Calculated properties

orthorhombic Fe3PtPd2Ni2 in No. 38 was studied in EV93, where its DOS within ~0.2 eV of E_F equals 0.726 states/eV per atom, its spin polarisation near the Fermi level equals -60.84 % and its largest on-site spin moment equals 3.063 Bohr magnetons.

Ba4AlInSn2Sb2 in Pm (on the lattice of Ba4AlInSn2As2) was studied in DFT-r2SCAN, where its DOS within ~0.2 eV of E_F equals 0.142 states/eV per atom.

TiVS2Se2 in P-3m1 (on the lattice of HfVS2Se2) was studied in r2SCAN+rVV10, where its DOS within ~0.2 eV of E_F equals 0.381 states/eV per atom, its spin polarisation near the Fermi level equals 62.80 %, its largest on-site spin moment equals 1.361 Bohr magnetons and its orbital magnetic moment of the most magnetic element equals -0.032 Bohr magnetons.

tetragonal Ir2Cu2Al3 in No. 107 was studied in r2SCAN+rVV10, where its DOS within ~0.2 eV of E_F equals 0.212 states/eV per atom.

Within DFT-r2SCAN, tetragonal ZrTiCoSi2 in No. 119 is found to have a DOS within ~0.2 eV of E_F of 0.570 states/eV per atom, a spin polarisation near the Fermi level of 52.94 %, a G_VRH of 61.46 GPa, a VRH-averaged elastic modulus E of 162.4 GPa, a second-order elastic constant C11 of 210.3 GPa and a second-order elastic constant C12 of 131.2 GPa.

Within DFT (LDA), rhombohedral Ti2Au2C in No. 166 is found to have a DOS within ~0.2 eV of E_F of 0.482 states/eV per atom.

Within DFT-r2SCAN, orthorhombic Ti3Sn in No. 59 (-1% uniaxial strain along [001]) is found to have a DOS within ~0.2 eV of E_F of 1.050 states/eV per atom, an elastic strain energy of 1.163 meV atom⁻¹ and a uniaxial normal stress (compression negative) of -1.825 GPa.

Within BLYP, hexagonal LaZnIn in No. 186 is found to have a DOS within ~0.2 eV of E_F of 0.169 states/eV per atom.